{"compound": "Si₄O₅N₂/Si(001) interface", "system": "Si dangling bond (backed by three Si, a model of the Pb1 centre) with added H near the interface, 1.1 Å into the Si from interface 2", "method": "HSE06", "remark": "one site in one model; a lower structure may be missing; this method missed its lab check", "defect binding energy (positive if binding is favorable) relative to H_i placed 5.5 Å inside the Si, with the Fermi energy at the VBM of Si [eV]": 1.65, "H binding energy referenced to an interstitial site 5.5 Å inside the Si (Fermi level at the center of the Si bandgap, positive if favorable) [eV]": 2.34, "hydrogen binding energy relative to its interstitial position 5.5 Å into the silicon (Fermi energy at the conduction-band minimum of Si, positive if favourable) [eV]": 2.31}